Simulation summary

* ScInAl2O6 (P-3m1), (10-10) surface, 11.2 Å film: SevenNet-l3i5 (machine-learned potential) γ_surf 1.00 J/m^2
* GaAlWO6(100) slab (P-421m), 9.2 Å film: PBEsol (remark: doubtful: it includes the strain energy of another functional's geometry) γ_surf 1.30 J/m^2